Relaxed structures from a DFT study of these cases:
- P on Si's site with added H near the interface of nitrided SiO2 on the polar faces of 4H-SiC
- P on Si's site near the interface of nitrided SiO2 on the polar faces of 4H-SiC

They can include metastable forms and reference structures, such as a clean host or a free molecule. Learned potentials proposed many of the starting structures, and made any amorphous part.

A periodic cell (C83H4N13O62PSi121, charge +2), relaxed in r2SCAN:
284
Lattice="11.0972 0 0 -0.4268 11.089 0 -0.4669 -0.38 26.8402" pbc="T T T"
C 7.994 0.691 0.531
C 2.021 2.052 0.723
C 3.282 7.279 0.701
C 0.206 7.944 0.693
C 10.126 2.933 0.801
C 6.338 6.511 0.759
N 5.001 1.373 0.924
C 1.211 5.053 0.874
N 8.371 8.78 0.891
N 5.401 9.562 0.87
N 10.541 10.966 0.904
N 7.091 3.605 0.972
N 4.187 4.28 0.979
N 9.247 5.82 1.012
N 2.444 10.246 0.95
Si 7.101 10.003 1.248
Si 9.726 1.129 1.307
Si 6.68 1.897 1.336
Si 5.023 7.849 1.28
Si 1.989 8.547 1.332
Si 10.042 9.284 1.295
Si 1.572 0.319 1.365
Si 3.753 2.584 1.362
Si 0.759 3.327 1.429
Si 8.772 4.131 1.429
Si 5.837 4.773 1.435
Si 2.939 5.509 1.433
Si 8.045 7.072 1.404
Si 4.134 10.754 1.36
Si -0.162 6.246 1.47
C 9.676 1.131 3.218
C 6.704 1.853 3.239
C 4.986 7.771 3.203
C 1.985 8.495 3.235
C 10.117 9.237 3.216
C 7.122 10.027 3.188
C 1.57 0.376 3.258
C 3.705 2.589 3.265
C 0.738 3.331 3.301
C 8.823 4.086 3.302
C 5.848 4.826 3.307
C 2.874 5.56 3.304
C -0.127 6.285 3.325
C 7.972 7.055 3.284
C 4.135 10.732 3.254
Si 8.829 10.485 3.842
Si 6.269 0.139 3.872
Si 3.279 0.868 3.889
Si 0.291 1.602 3.884
Si 8.398 2.351 3.885
Si 5.419 3.086 3.893
Si 2.445 3.826 3.913
Si 10.538 4.559 3.921
Si 7.548 5.327 3.918
Si 4.575 6.062 3.903
Si 1.583 6.785 3.907
Si 9.681 7.537 3.903
Si 6.69 8.297 3.856
Si 3.702 9.005 3.86
Si 0.713 9.736 3.871
C 6.264 0.14 5.785
C 3.278 0.875 5.793
C 0.287 1.608 5.785
C 8.398 2.352 5.789
C 5.42 3.094 5.793
C 2.436 3.835 5.806
C 10.536 4.57 5.809
C 7.545 5.326 5.807
C 4.568 6.065 5.8
C 1.576 6.792 5.805
C 9.676 7.538 5.798
C 6.682 8.285 5.775
C 3.699 9.006 5.778
C 0.715 9.737 5.778
C 8.824 10.481 5.759
Si 1.569 0.372 6.391
Si 9.675 1.112 6.387
Si 6.693 1.862 6.411
Si 3.716 2.601 6.406
Si 0.722 3.336 6.403
Si 8.819 4.085 6.401
Si 5.839 4.825 6.412
Si 2.863 5.565 6.41
Si -0.141 6.305 6.404
Si 7.966 7.052 6.408
Si 4.981 7.787 6.411
Si 1.995 8.516 6.411
Si 10.104 9.259 6.402
Si 7.115 10.002 6.398
Si 4.129 10.732 6.404
C 1.569 0.37 8.286
C 9.671 1.111 8.279
C 6.687 1.869 8.318
C 3.717 2.607 8.301
C 0.719 3.341 8.299
C 8.809 4.094 8.287
C 5.83 4.827 8.315
C 2.861 5.569 8.306
C -0.148 6.313 8.294
C 7.965 7.051 8.315
C 4.974 7.785 8.32
C 1.989 8.519 8.325
C 10.103 9.265 8.312
C 7.11 10.002 8.307
C 4.123 10.733 8.317
Si -0.136 -0.097 8.918
Si 7.968 0.638 8.93
Si 4.979 1.369 8.941
Si 2.016 2.086 8.881
Si 10.074 2.844 8.864
Si 7.111 3.601 8.932
Si 4.128 4.331 8.94
Si 1.145 5.098 8.885
Si 9.251 5.811 8.924
Si 6.256 6.552 8.93
Si 3.266 7.29 8.948
Si 0.278 8.027 8.939
Si 8.393 8.78 8.928
Si 5.404 9.506 8.939
Si 2.417 10.241 8.943
C 10.062 2.846 10.725
C -0.132 -0.086 10.841
C 7.964 0.648 10.844
C 2.022 2.077 10.757
C 7.111 3.612 10.848
C 1.143 5.11 10.762
C 9.252 5.812 10.841
C 6.255 6.556 10.839
C 8.393 8.791 10.84
C 4.968 1.367 10.861
C 4.124 4.335 10.868
C 3.251 7.289 10.884
C 0.265 8.025 10.871
C 5.395 9.501 10.857
C 2.407 10.237 10.881
Si 0.706 3.339 11.155
Si 9.683 1.157 11.434
Si 6.674 1.887 11.45
Si 8.842 4.076 11.436
Si 7.971 7.058 11.426
Si 10.098 9.289 11.437
Si 1.569 0.402 11.465
Si 3.679 2.604 11.463
Si 5.838 4.841 11.467
Si 2.821 5.55 11.471
Si -0.141 6.281 11.48
Si 4.97 7.77 11.46
Si 1.957 8.519 11.491
Si 7.101 10.017 11.455
Si 4.12 10.726 11.486
C 0.709 3.324 12.887
C 9.696 1.185 13.346
C 6.647 1.912 13.332
C 7.98 7.08 13.302
C 3.645 2.611 13.388
C 8.872 4.067 13.365
C 5.868 4.865 13.439
C 2.798 5.529 13.431
C 4.946 7.747 13.377
C 10.123 9.331 13.376
C 7.095 10.027 13.355
C 4.112 10.698 13.427
C 1.558 0.385 13.505
C -0.154 6.253 13.461
C 1.89 8.554 13.465
Si 0.31 1.846 13.921
Si 8.375 2.381 13.94
Si 2.175 3.738 13.91
Si -0.407 4.378 13.914
Si 7.649 5.352 13.936
Si 6.242 0.186 13.975
Si 3.32 0.89 14.044
Si 5.375 3.156 13.998
Si 4.519 6.02 13.958
Si 9.661 7.58 13.953
Si 6.683 8.284 13.967
Si 3.673 8.964 14.001
P 0.636 9.793 14.028
Si 8.777 10.586 13.971
Si 1.515 6.73 14.11
C 0.699 3.297 15.217
H 6.666 8.252 15.451
O 8.372 2.23 15.58
O 7.921 5.479 15.553
O 3.658 8.569 15.619
O 8.516 10.76 15.599
N 6.286 0.478 15.711
O 3.618 0.989 15.679
N 9.507 7.79 15.659
N 0.388 9.792 15.685
N 5.272 3.213 15.762
O 4.346 5.943 15.894
N 1.721 6.556 15.878
Si 7.917 0.796 16.226
H 1.083 10.322 16.209
Si 5.048 1.523 16.314
H 0.681 3.277 16.306
Si 8.961 6.345 16.435
Si 3.204 7.236 16.414
O 10.341 5.508 16.707
Si 10.423 8.807 16.694
Si 4.941 4.523 16.843
Si 0.603 6.276 17.2
O 0.222 7.805 17.61
O 6.072 5.255 17.718
O 7.946 0.902 17.795
O 8.217 6.805 17.756
O 5.025 1.596 17.924
O 3.86 3.928 17.913
O 9.628 9.561 17.876
O 3.13 7.609 17.956
O 1.094 5.615 18.605
Si 6.881 6.4 18.558
O 0.377 0.415 18.725
O 5.979 7.733 18.69
O 2.615 1.713 18.823
Si 3.999 2.532 18.793
O 2.111 10.058 18.799
Si 2.644 8.569 19.221
Si 10.004 10.36 19.237
Si 1.877 0.383 19.343
Si 7.671 0.435 19.312
O 6.091 10.377 19.35
O 9.075 -0.148 19.817
Si 5.606 8.882 19.784
O 7.437 5.822 19.938
O 1.526 7.73 20.034
O 4.009 8.844 20.031
O 7.414 1.781 20.146
O 10.139 6.238 20.117
Si 0.683 6.316 20.057
O 4.553 2.787 20.262
O -0.398 9.642 20.546
Si 8.804 5.545 20.779
O 8.92 3.923 20.889
O 1.737 0.423 20.962
O 6.334 8.447 21.142
Si 7.911 2.74 21.369
O 1.177 5.605 21.418
Si 5.111 2.608 21.778
Si 0.279 10.521 21.772
O 6.522 3.399 21.905
O 5.443 1.067 22.156
O 8.57 6.184 22.226
O 7.679 10.421 22.162
O 8.655 1.859 22.504
Si 6.676 9.214 22.517
O 10.614 0.155 22.587
O 3.967 3.103 22.779
O 1.206 9.785 22.872
Si 9.059 0.357 22.966
Si 1.289 5.76 23.03
O 5.335 9.791 23.192
Si 5.284 0.201 23.519
Si 7.732 6.62 23.522
O 2.346 6.904 23.45
O 7.367 8.18 23.499
O 1.825 4.356 23.589
O 6.398 5.716 23.663
O -0.109 6.12 23.737
O 3.716 0.16 23.837
Si 3.184 3.65 24.074
Si 2.027 10.31 24.183
O 8.727 0.041 24.54
O 4.588 7.309 24.7
O 6.178 0.803 24.751
O 4.211 4.668 24.794
Si 5.301 5.857 24.835
O 8.633 6.51 24.834
Si 2.991 7.499 24.804
O 2.573 9.031 24.979
O 1.509 0.116 25.129
O 2.661 2.508 25.09
Si 10.128 6.039 25.11
O -0.052 2.144 25.208
O 8.27 2.363 25.344
Si 7.643 0.842 25.482
O 9.995 4.457 25.469
Si 1.422 1.636 25.688
Si 9.737 2.9 25.82
O 2.53 6.664 26.127
O -0.284 7.139 26.124
O 6.139 5.862 26.211
H 0.791 4.679 26.624

A periodic cell (C83H4N13O62PSi121, charge +2), relaxed in r2SCAN:
284
Lattice="11.0972 0 0 -0.4268 11.089 0 -0.4669 -0.38 26.8402" pbc="T T T"
C 7.984 0.701 0.544
C 2.022 2.057 0.719
C 3.283 7.287 0.694
C 0.206 7.949 0.687
C 10.127 2.939 0.798
C 6.34 6.516 0.756
N 5.002 1.377 0.925
C 1.213 5.057 0.866
N 8.372 8.787 0.89
N 5.403 9.567 0.869
N 2.447 10.25 0.946
N 10.541 10.971 0.901
N 7.091 3.608 0.973
N 4.19 4.283 0.977
N 9.247 5.825 1.011
Si 7.101 10.008 1.245
Si 9.726 1.136 1.301
Si 6.679 1.902 1.341
Si 5.025 7.852 1.272
Si 1.991 8.55 1.326
Si 10.043 9.289 1.288
Si 1.573 0.324 1.354
Si 3.753 2.587 1.355
Si 0.76 3.331 1.421
Si 8.773 4.136 1.423
Si 5.839 4.777 1.429
Si 2.942 5.514 1.421
Si 8.046 7.077 1.399
Si 4.136 10.758 1.354
Si -0.161 6.25 1.46
C 9.68 1.133 3.215
C 6.706 1.856 3.241
C 4.991 7.772 3.199
C 1.99 8.496 3.232
C 10.122 9.239 3.212
C 7.125 10.028 3.185
C 1.575 0.377 3.253
C 3.71 2.591 3.261
C 0.742 3.334 3.295
C 8.826 4.088 3.298
C 5.852 4.829 3.303
C 2.88 5.564 3.296
C -0.122 6.287 3.317
C 7.976 7.057 3.281
C 4.14 10.733 3.251
Si 8.833 10.486 3.834
Si 6.275 0.14 3.867
Si 3.284 0.869 3.881
Si 0.296 1.604 3.874
Si 8.402 2.354 3.878
Si 5.425 3.09 3.888
Si 2.451 3.83 3.903
Si 10.542 4.562 3.911
Si 7.553 5.329 3.914
Si 4.58 6.063 3.898
Si 1.588 6.784 3.898
Si 9.686 7.537 3.895
Si 6.695 8.298 3.852
Si 3.709 9.004 3.853
Si 0.719 9.737 3.862
C 6.276 0.138 5.781
C 3.288 0.873 5.79
C 0.296 1.607 5.78
C 8.406 2.353 5.781
C 5.432 3.095 5.786
C 2.445 3.835 5.797
C 10.541 4.571 5.798
C 7.552 5.326 5.805
C 4.576 6.064 5.797
C 1.583 6.787 5.798
C 9.683 7.534 5.791
C 6.69 8.282 5.774
C 3.709 9.003 5.773
C 0.723 9.735 5.776
C 8.831 10.479 5.753
Si 1.578 0.37 6.373
Si 9.679 1.112 6.37
Si 6.703 1.86 6.404
Si 3.731 2.604 6.388
Si 0.729 3.342 6.383
Si 8.827 4.086 6.394
Si 5.848 4.825 6.412
Si 2.874 5.564 6.407
Si -0.133 6.303 6.397
Si 7.973 7.05 6.409
Si 4.991 7.783 6.411
Si 2.006 8.507 6.398
Si 10.109 9.252 6.386
Si 7.125 9.996 6.397
Si 4.145 10.728 6.391
C 1.58 0.369 8.3
C 9.674 1.111 8.263
C 6.701 1.863 8.309
C 3.741 2.61 8.28
C 0.725 3.348 8.276
C 8.821 4.09 8.279
C 5.844 4.823 8.315
C 2.874 5.563 8.303
C -0.138 6.309 8.288
C 7.975 7.046 8.318
C 4.987 7.779 8.32
C 2.002 8.502 8.315
C 10.11 9.25 8.297
C 7.125 9.993 8.309
C 4.15 10.729 8.306
Si 2.039 2.128 8.819
Si 10.935 -0.116 8.864
Si 7.974 0.629 8.93
Si 4.997 1.37 8.934
Si 10.084 2.844 8.853
Si 7.125 3.594 8.931
Si 4.144 4.331 8.947
Si 1.158 5.101 8.885
Si 9.26 5.805 8.926
Si 6.267 6.547 8.944
Si 0.286 8.018 8.935
Si 8.405 8.768 8.94
Si 5.424 9.493 8.95
Si 2.46 10.21 8.887
Si 3.287 7.277 8.957
C 2.053 2.111 10.708
C 10.081 2.836 10.712
C -0.138 -0.106 10.814
C 7.987 0.633 10.839
C 4.988 1.367 10.847
C 7.131 3.597 10.834
C 1.157 5.102 10.76
C 9.265 5.801 10.837
C 6.267 6.548 10.849
Si 1.588 0.398 10.945
C 4.137 4.323 10.871
C 3.266 7.279 10.888
C 0.278 8.014 10.862
C 8.422 8.782 10.857
C 5.411 9.49 10.867
C 2.441 10.218 10.858
Si 0.712 3.34 11.155
Si 9.697 1.159 11.435
Si 8.854 4.065 11.435
Si 7.983 7.043 11.444
Si 6.701 1.876 11.452
Si 3.713 2.596 11.487
Si 5.859 4.822 11.484
Si 2.837 5.537 11.498
Si -0.131 6.267 11.486
Si 4.982 7.754 11.507
Si 1.964 8.494 11.49
Si 10.132 9.264 11.474
Si 7.123 10.002 11.471
Si 4.155 10.74 11.488
C 0.746 3.279 12.882
C 9.73 1.159 13.331
C 6.684 1.879 13.326
C 7.994 7.055 13.313
C 3.666 2.584 13.411
C 8.898 4.042 13.356
C 5.894 4.826 13.397
C 2.817 5.5 13.435
C -0.133 6.235 13.445
C 4.953 7.721 13.432
C 1.923 8.525 13.412
C 10.174 9.309 13.435
C 7.129 10 13.366
C 4.13 10.71 13.393
Si 8.406 2.356 13.938
Si 2.2 3.727 13.915
Si -0.385 4.367 13.9
Si 7.652 5.317 13.935
Si 6.28 0.162 13.988
Si 0.309 1.851 13.961
Si 5.431 3.125 14.022
Si 9.669 7.54 13.986
Si 6.695 8.257 13.998
Si 3.689 8.983 13.97
Si 8.815 10.56 13.976
Si 3.384 0.882 14.139
Si 4.548 5.954 14.075
Si 1.546 6.684 14.12
C 1.542 0.366 14.215
P 0.699 9.658 14.175
C 0.694 3.324 15.21
H 1.519 0.442 15.317
O 7.929 5.42 15.55
H 6.704 8.248 15.477
O 8.444 2.186 15.574
O 3.465 8.904 15.584
O 8.62 10.738 15.608
N 6.371 0.412 15.724
O 3.758 0.984 15.733
O 4.545 5.675 15.709
N 9.477 7.731 15.687
N 5.44 3.123 15.774
N 0.713 9.275 15.81
N 1.634 6.707 15.89
Si 7.99 0.756 16.235
H 0.659 3.312 16.298
Si 2.159 8.317 16.345
Si 5.175 1.497 16.371
Si 8.962 6.269 16.46
O 10.338 5.4 16.712
Si 10.427 8.698 16.749
Si 5.025 4.505 16.763
Si 0.595 6.182 17.221
O 6.124 5.188 17.737
O 0.031 7.629 17.739
O 7.971 0.88 17.804
O 3.918 3.918 17.829
O 8.226 6.757 17.776
O 9.78 9.669 17.845
O 2.599 8.341 17.858
O 5.03 1.568 17.978
O 1.152 5.602 18.638
Si 6.874 6.357 18.566
O 5.967 7.691 18.694
O 0.304 0.629 18.817
Si 4.03 2.596 18.787
O 2.568 1.929 18.928
Si 10.028 10.461 19.245
Si 7.638 0.387 19.311
O 6.036 10.349 19.322
O 2.072 10.374 19.333
Si 2.479 8.814 19.396
Si 1.751 0.707 19.56
O 9.016 -0.264 19.803
Si 5.552 8.847 19.76
O 7.436 5.816 19.965
O 3.961 8.768 20.014
O 10.144 6.204 20.129
Si 0.684 6.335 20.066
O 1.438 7.795 20.111
O 7.425 1.734 20.162
O 4.609 2.853 20.255
O -0.354 9.795 20.568
Si 8.807 5.518 20.783
O 8.929 3.893 20.882
O 6.26 8.454 21.146
O 1.458 0.838 21.157
Si 7.923 2.712 21.372
O 1.196 5.61 21.417
Si 5.125 2.632 21.773
Si 0.23 10.668 21.839
O 6.551 3.389 21.926
O 5.426 1.08 22.154
O 8.581 6.147 22.24
O 7.606 10.434 22.17
O 8.658 1.842 22.523
Si 6.618 9.211 22.515
O 10.542 0.061 22.762
O 3.984 3.13 22.782
O 1.274 9.895 22.805
Si 8.986 0.331 23.013
Si 1.296 5.769 23.023
O 5.306 9.809 23.235
O 2.353 6.915 23.445
Si 5.277 0.236 23.53
Si 7.728 6.616 23.51
O 7.34 8.171 23.471
O 1.826 4.369 23.599
O 6.394 5.71 23.668
O -0.101 6.133 23.737
O 3.72 0.223 23.881
Si 3.188 3.663 24.072
Si 2.04 10.352 24.169
O 8.643 0.01 24.581
O 4.591 7.319 24.713
O 6.147 0.859 24.77
O 4.204 4.681 24.812
Si 5.3 5.863 24.836
O 8.63 6.535 24.828
Si 2.992 7.52 24.794
O 2.571 9.053 24.946
O 1.502 0.124 25.131
O 2.66 2.524 25.094
Si 10.123 6.052 25.096
O -0.054 2.157 25.208
O 8.266 2.369 25.351
Si 7.605 0.863 25.505
O 9.983 4.47 25.467
Si 1.422 1.647 25.68
Si 9.733 2.911 25.814
O 2.519 6.695 26.122
O -0.285 7.144 26.122
O 6.144 5.864 26.211
H 0.791 4.683 26.616

A periodic cell (C83H4N13O62PSi121, charge +2), relaxed in r2SCAN:
284
Lattice="11.0972 0 0 -0.4268 11.089 0 -0.4669 -0.38 26.8402" pbc="T T T"
C 7.981 0.7 0.549
C 2.022 2.057 0.716
C 3.283 7.287 0.697
C 0.205 7.947 0.688
C 10.125 2.938 0.798
C 6.338 6.514 0.756
N 5 1.375 0.927
C 1.211 5.056 0.866
N 8.37 8.784 0.889
N 5.401 9.564 0.868
N 2.445 10.248 0.944
N 10.539 10.969 0.9
N 7.09 3.605 0.974
N 4.189 4.282 0.975
N 9.246 5.822 1.009
Si 7.099 10.005 1.25
Si 9.725 1.134 1.306
Si 6.676 1.901 1.35
Si 5.024 7.851 1.277
Si 1.99 8.549 1.33
Si 10.042 9.287 1.291
Si 1.572 0.322 1.357
Si 3.753 2.586 1.359
Si 0.759 3.33 1.424
Si 8.772 4.134 1.428
Si 5.838 4.775 1.433
Si 2.94 5.513 1.424
Si 8.045 7.075 1.401
Si 4.134 10.756 1.358
Si -0.162 6.248 1.464
C 9.679 1.131 3.216
C 6.704 1.854 3.246
C 4.989 7.77 3.2
C 1.988 8.495 3.232
C 10.121 9.236 3.212
C 7.124 10.026 3.187
C 1.573 0.376 3.252
C 3.708 2.589 3.262
C 0.741 3.332 3.295
C 8.826 4.086 3.301
C 5.851 4.826 3.304
C 2.878 5.561 3.297
C -0.124 6.285 3.32
C 7.976 7.055 3.281
C 4.138 10.731 3.251
Si 8.832 10.484 3.838
Si 6.272 0.137 3.872
Si 3.283 0.867 3.885
Si 0.295 1.602 3.879
Si 8.402 2.351 3.883
Si 5.421 3.087 3.894
Si 2.449 3.826 3.908
Si 10.542 4.558 3.917
Si 7.552 5.326 3.916
Si 4.579 6.061 3.9
Si 1.587 6.784 3.902
Si 9.685 7.536 3.899
Si 6.694 8.295 3.854
Si 3.706 9.003 3.857
Si 0.717 9.736 3.866
C 6.272 0.135 5.783
C 3.286 0.871 5.788
C 0.295 1.604 5.779
C 8.406 2.348 5.785
C 5.427 3.091 5.792
C 2.442 3.832 5.801
C 10.543 4.565 5.804
C 7.552 5.322 5.806
C 4.575 6.061 5.796
C 1.583 6.787 5.801
C 9.683 7.533 5.794
C 6.689 8.279 5.773
C 3.707 9.001 5.774
C 0.722 9.733 5.774
C 8.831 10.477 5.755
Si 1.577 0.368 6.383
Si 9.683 1.108 6.381
Si 6.702 1.857 6.406
Si 3.723 2.598 6.402
Si 0.73 3.332 6.398
Si 8.827 4.081 6.397
Si 5.846 4.821 6.412
Si 2.871 5.561 6.407
Si -0.133 6.299 6.399
Si 7.973 7.047 6.407
Si 4.989 7.781 6.408
Si 2.003 8.51 6.406
Si 10.112 9.255 6.395
Si 7.124 9.995 6.395
Si 4.138 10.727 6.399
C 1.579 0.363 8.279
C 9.683 1.103 8.274
C 6.701 1.86 8.309
C 3.727 2.602 8.295
C 0.73 3.333 8.295
C 8.821 4.086 8.282
C 5.841 4.819 8.314
C 2.871 5.561 8.302
C -0.138 6.303 8.289
C 7.975 7.043 8.316
C 4.986 7.776 8.316
C 2.001 8.509 8.321
C 10.114 9.257 8.306
C 7.123 9.992 8.305
C 4.137 10.726 8.311
Si -0.125 -0.106 8.909
Si 7.98 0.628 8.924
Si 4.993 1.366 8.929
Si 2.029 2.078 8.874
Si 10.087 2.836 8.859
Si 7.124 3.591 8.927
Si 4.138 4.325 8.941
Si 1.158 5.09 8.883
Si 9.26 5.801 8.921
Si 6.266 6.544 8.936
Si 3.282 7.277 8.945
Si 0.287 8.016 8.927
Si 8.406 8.77 8.927
Si 5.417 9.493 8.937
Si 2.429 10.234 8.928
C 10.08 2.833 10.72
C -0.117 -0.1 10.837
C 7.982 0.632 10.836
C 4.987 1.367 10.839
C 2.038 2.065 10.755
C 7.129 3.597 10.834
C 1.158 5.098 10.76
C 9.264 5.798 10.837
C 6.267 6.544 10.847
C 8.413 8.778 10.845
C 4.136 4.327 10.868
C 3.27 7.272 10.881
C 0.275 8.011 10.859
C 5.413 9.484 10.853
C 2.424 10.228 10.863
Si 0.722 3.328 11.153
Si 1.584 0.387 11.439
Si 9.697 1.145 11.427
Si 6.694 1.874 11.439
Si 8.855 4.06 11.43
Si 7.983 7.043 11.43
Si 1.975 8.502 11.446
Si 10.119 9.276 11.428
Si 3.7 2.597 11.461
Si 5.857 4.82 11.477
Si 2.835 5.537 11.488
Si -0.13 6.264 11.471
Si 4.984 7.753 11.488
Si 7.118 10.002 11.453
Si 4.145 10.73 11.451
C 0.732 3.306 12.886
C 9.718 1.167 13.34
C 6.676 1.884 13.317
C 7.996 7.065 13.306
C 3.667 2.6 13.386
C 8.892 4.047 13.361
C 5.892 4.832 13.404
C 2.81 5.513 13.444
C -0.137 6.24 13.449
C 4.952 7.725 13.424
C 1.923 8.53 13.399
C 10.164 9.318 13.412
C 7.122 10.004 13.353
C 4.142 10.714 13.358
C 1.578 0.358 13.533
Si 0.322 1.838 13.919
Si 8.392 2.36 13.936
Si 2.2 3.729 13.909
Si -0.392 4.363 13.905
Si 7.654 5.326 13.926
Si 3.705 9.004 13.932
Si 6.266 0.167 13.962
Si 3.356 0.879 14.027
Si 5.416 3.125 14.006
Si 9.676 7.553 13.954
Si 6.694 8.265 13.984
P 0.714 9.746 13.953
Si 8.794 10.576 13.967
Si 4.544 5.961 14.07
Si 1.54 6.716 14.09
C 0.716 3.288 15.217
O 7.954 5.452 15.542
H 6.71 8.252 15.466
O 8.389 2.189 15.575
O 3.501 8.954 15.562
O 8.565 10.742 15.603
N 6.298 0.41 15.706
O 3.627 0.942 15.658
O 4.524 5.685 15.712
N 9.52 7.777 15.667
N 5.36 3.104 15.765
N 0.743 9.53 15.822
N 1.588 6.844 15.873
Si 7.918 0.761 16.223
H 0.918 10.468 16.206
Si 5.055 1.468 16.323
H 0.69 3.264 16.306
Si 2.227 8.373 16.339
Si 8.967 6.314 16.447
O 10.351 5.467 16.728
Si 5.011 4.505 16.753
Si 10.375 8.761 16.756
Si 0.588 6.274 17.228
O 6.138 5.199 17.698
O 8.209 6.828 17.742
O 0.03 7.73 17.738
O 7.912 0.873 17.795
O 9.769 9.764 17.829
O 4.9 1.525 17.932
O 3.924 3.946 17.854
O 2.586 8.469 17.86
Si 6.87 6.372 18.539
O 1.17 5.693 18.626
O 5.945 7.691 18.702
O 0.311 0.668 18.822
Si 4.009 2.61 18.791
O 2.523 2.013 18.991
Si 7.614 0.408 19.314
O 6.032 10.352 19.346
Si 10.019 10.518 19.26
Si 2.474 8.882 19.427
O 2.085 10.448 19.39
Si 1.734 0.771 19.614
O 9.008 -0.214 19.806
Si 5.549 8.848 19.776
O 7.457 5.817 19.922
O 3.955 8.787 20.026
O 10.149 6.228 20.117
Si 0.687 6.383 20.074
O 1.426 7.853 20.109
O 7.414 1.764 20.152
O 4.648 2.83 20.239
O -0.363 9.829 20.565
Si 8.81 5.534 20.772
O 8.935 3.909 20.885
O 1.404 0.884 21.199
O 6.25 8.444 21.159
Si 7.926 2.728 21.371
O 1.206 5.651 21.411
Si 5.138 2.633 21.772
O 6.557 3.404 21.931
Si 0.21 10.681 21.862
O 5.447 1.086 22.159
O 8.567 6.177 22.218
O 7.59 10.437 22.159
O 8.664 1.84 22.507
Si 6.609 9.214 22.525
O 10.518 0.034 22.791
O 3.979 3.128 22.761
O 1.273 9.903 22.796
Si 8.963 0.33 23.018
Si 1.298 5.782 23.025
O 5.298 9.815 23.243
O 2.349 6.929 23.449
Si 5.275 0.245 23.537
Si 7.726 6.625 23.507
O 7.34 8.181 23.48
O 1.831 4.373 23.57
O 6.395 5.717 23.662
O -0.105 6.129 23.732
O 3.712 0.237 23.856
Si 3.186 3.663 24.057
Si 2.042 10.36 24.165
O 8.608 0.004 24.577
O 4.593 7.321 24.703
O 6.131 0.87 24.782
O 4.204 4.681 24.791
Si 5.3 5.864 24.833
O 8.633 6.531 24.817
Si 2.998 7.529 24.797
O 2.584 9.066 24.936
O 1.5 0.129 25.122
O 2.651 2.528 25.078
Si 10.124 6.048 25.099
O -0.058 2.155 25.205
O 8.265 2.365 25.347
Si 7.591 0.866 25.519
O 9.982 4.466 25.46
Si 1.419 1.651 25.68
Si 9.731 2.908 25.818
O 2.523 6.703 26.12
O -0.287 7.142 26.12
O 6.139 5.862 26.209
H 0.789 4.681 26.616
